Calculated properties

hexagonal Zn₂Br₃I (P6̄m2, No. 187) / PET-MAD-S 1.6 (machine-learned potential) / ΔHf -0.74 eV atom⁻¹
orthorhombic TiNbCu₄ (Amm2, No. 38), biaxially strained by +1% in the (001) plane / PBEsol / electronic density of states near the Fermi level (within about 0.2 eV) 0.640 states/eV per atom / strain energy 1.466 meV per atom / average in-plane stress (tensile positive) 1.904 GPa
tetragonal Zn₅S₄Te (I4̄m2, No. 119) / PET-OMat-S (machine-learned potential) (remark: without LO-TO splitting) / highest-frequency Γ mode without LO–TO splitting 307 cm-1
tetragonal PbSrHf₂O₆ (I4̄2m, No. 121) / PBE / ρ 8.792 g/cc / mean NN distance 2.206 Å / cell parameter a 5.809 Å / unit-cell edge length c 8.372 Å / mean distance d_avg of the 6 nearest atoms from the Hf site 2.096 Å